Calculated properties

Q: What does r2SCAN+rVV10 give for BiNbO6Pb2 in Amm2, No. 38 (at the lattice parameters of Ba2BiNbO6)?
A: The direction-averaged hole mass mh (harmonic mean) is 0.593 m_e.

Task: estimate the PBE+U result for FeGd2Ni3 in P6_3/mmc, No. 194.
Answer: magnetic moment per atom 1.95 Bohr magnetons per atom

Task: estimate the r2SCAN result for CoCuPbRe in F-43m, No. 216.
Answer: computed VBM–CBM gap 0.00 eV

Task: estimate the WC result for N2NbV in P3m1, No. 156 (under an applied pressure of 6 GPa).
Answer: density of states N(E) averaged over approximately EF ± 0.2 eV 0.527 states/eV per atom and average Fermi velocity 2.707 10⁵ m/s

Task: estimate the PW91 result for NbO4Y in Cmmm, No. 65.
Answer: computed VBM–CBM gap 2.30 eV
In experiments on NbO4Y (C2/c), the optical gap is 4.3 eV (luminescence excitation spectrum).

Task: estimate the LDA result for Co3RuSi4 in R3, No. 146 (ε_biax = +2% in the (0001) plane, all other strains zero).
Answer: magnetic moment per atom 0.07 Bohr magnetons per atom

Task: estimate the WC result for NaNbO3 in P4mm, No. 99 (remark: doubtful: it includes the strain energy of another functional's geometry).
Answer: total energy with respect to the Pm-3m structure -5.67 meV/atom

Q: What does PBE give for LaBi2TiO6 in P3m1?
A: The formation energy is -1.99 eV atom⁻¹.

Task: estimate the r2SCAN result for K2CrMnF10 in Pmc21.
Answer: largest on-site spin moment 2.800 μ_B

Q: What does rev-vdW-DF2 give for MnPS3 in C2/m, No. 12 (under +1.8% shear between [010] and [100])?
A: The magnetic moment per atom is 0.00 Bohr magnetons per atom.

Q: What does HSE06 give for FeO4Ta in P2_1/c, No. 14 (remark: not the ground state)?
A: The largest on-site spin moment is 4.260 μ_B.
Experiment gives FeO4Ta (P42/mnm) an ordered moment of 2.96 μB (for Fe, 77 K).

Task: estimate the HSE06+D3(BJ) result for NaLiI6O16 in P-4 (at 10 GPa).
Answer: computed VBM–CBM gap 3.79 eV